Formula & Symmetry & Functional & E$_{form}$ [eV/atom] \\
\hline
orthorhombic PbLu$_2$S$_4$ & Pnma & r²SCAN & -1.86 \\
SrNiPbSn & Cmcm & r²SCAN & -0.45 \\